First-principles data

## GaIn2PAs2 (space group Imm2), (100)-oriented surface, 6.3 Å film
MACE-MPA-0 (machine-learned potential) results
surface energy per unit area: 0.51 J/m^2

## InCuO2 (space group R3m), (11-20)-oriented surface, 3.5 Å film
PET-OMAD-S (machine-learned potential) results
surface energy per unit area: 0.61 J/m^2

## PtPdTe2 (space group P-3m1), (11-20)-oriented surface, 10.5 Å film
DFT-PBEsol results
surface energy per unit area: 0.64 J/m^2

## PtMn3 (space group P6_3/mmc), (0001)-oriented surface, 4.0 Å film
PET-OMat-S (machine-learned potential) results
surface energy per unit area: 2.07 J/m^2